Computed values

formula	symmetry	case	method	remark	result
Mo	-	F interstitial defect (F$_\text{i}$), ground-state configuration along the migration path	DFT (PBEsol)	this method missed its lab check	V$_{rel}$ 11.3 Å3
Cu	-	substitutional Li impurity (LiCu)	DFT (PBEsol)	this method missed its lab check	V$_{rel}$ 0.3 Å3; rate of change of formation energy with (111) in-plane biaxial tensile strain -4 meV/%; strain derivative of the defect formation energy under uniaxial tension along [100] -1 meV/%
GaN	-	Y–vacancy defect pair (YGa–VGa), ground-state configuration along the migration path	hybrid DFT (HSE06)	a rival form or path lies close; not checked against measurements	Ω$_{rel}$ for q = -3 with E$_F$ at the valence-band maximum 12.4 Å3; relaxation volume for q = -3, E$_F$ at the CBM -5.9 Å3
β-Si$_3$N$_4$	P6$_3$/m	Sn substitutional on Si (SnSi), charge-state-specific ground-state geometry	DD-r2SCAN	not checked against measurements	Ω$_{rel}$ for q = -2 with E$_F$ at the valence-band maximum 10.0 Å3; relaxation volume for q = -2, E$_F$ at the CBM 5.5 Å3; slope of defect formation energy vs. (001) biaxial tensile strain, charge state -2, Fermi level at VBM -361 meV/%; rate of change of the formation energy with uniaxial-stress tensile strain along [100], q = -2, Fermi energy at the valence band edge, lowest value over orientations -254 meV/%; maximum strain derivative of the defect formation energy over orientations, uniaxial tension along [100], charge state -2, Fermi level at the VBM 30 meV/%
Si	-	Mg interstitial defect (Mg$_\text{i}$), charge-state-specific ground-state geometry	DD-r2SCAN	-	defect relaxation volume for q = 0 10.1 Å3
TiN	-	In–vacancy defect pair (InTi–VTi), ground-state configuration along the migration path	DFT (r2SCAN)	a rival form or path lies close; not checked against measurements	V$_{rel}$ 3.7 Å3
zinc-blende ZnS	F$\bar{4}$3m	Ge substitutional on Zn (GeZn), charge-state-specific ground-state geometry	hybrid DFT (HSE06)	not checked against measurements	Ω$_{rel}$ for q = +2 with E$_F$ at the valence-band maximum 10.3 Å3; relaxation volume for q = +2, E$_F$ at the CBM 30.5 Å3; slope of defect formation energy vs. (001) biaxial tensile strain, charge state +2, Fermi level at VBM -40 meV/%; strain derivative of the defect formation energy under uniaxial tension along [110], charge state +2, Fermi level at the VBM -20 meV/%
cubic RuAl	Pm$\bar{3}$m	one He atom captured by the Ru monovacancy, He with 8 Al and 6 Ru neighbors	DFT (r2SCAN)	rough, from a coarse k-mesh	V$_{rel}$ 1.7 Å3